## tetragonal LiGaS₂ (#122)
r2SCAN+rVV10 results
calculated E_g^dir: 3.64 eV
experiment: LiGaS2 (Pna21): band gap = 4.15 eV

## orthorhombic CsKAlF₅ (#47)
hybrid DFT (HSE06) results
calculated E_g^dir: 8.27 eV

## monoclinic TlAgV₂O₆ (#15)
hybrid DFT (HSE06) results
calculated E_g^dir: 3.61 eV

## hexagonal Na₅CaSiP (#187)
DFT (r2SCAN) results
calculated E_g^dir: 0.51 eV

## KCuF4 (Cmc21)
HSE06+D3 results
calculated E_g^dir: 3.57 eV
theoretical density: 3.58 g/cm^3

## tetragonal PbF₄ (#139)
hybrid DFT (HSE06) results
calculated E_g^dir: 4.24 eV

## triclinic AcICl₃ (#2)
hybrid DFT (HSE06) results
calculated E_g^dir: 2.73 eV

## tetragonal K₄CdZnS₄ (#82)
hybrid DFT (HSE06) results
calculated E_g^dir: 3.21 eV

## orthorhombic InSe (#45)
hybrid DFT (HSE06) results
calculated E_g^dir: 1.71 eV
experiment: InSe (rhombohedral, R3m): smallest direct gap = 1.35 eV

## tetragonal AgInTe₂ (#115)
hybrid DFT (HSE06) results
calculated E_g^dir: 0.70 eV
experiment: AgInTe2 (I-42d): smallest direct gap = 1.12 eV (300 K, absorption)

## trigonal BaMgAsH (#156)
hybrid DFT (HSE06) results
calculated E_g^dir: 2.92 eV

## monoclinic Na₂WTcO₆ (#12)
hybrid DFT (HSE06) results
calculated E_g^dir: 1.51 eV
theoretical density: 6.25 g/cm^3

## cubic Pb₂AlSbO₆ (#225)
r2SCANh results
calculated E_g^dir: 3.99 eV
theoretical density: 9.19 g/cm^3
decomposition energy ΔE_d (compound minus competing phases): 81 meV/atom

## rhombohedral W₂Se₃S (#160)
hybrid DFT (HSE06) results
calculated E_g^dir: 1.93 eV

## rhombohedral Nb₂Co₂GaSb (#160)
hybrid DFT (HSE06) results
calculated E_g^dir: 1.29 eV

## cubic Rb₂PtH₆ (#225)
hybrid DFT (HSE06) results
calculated E_g^dir: 5.05 eV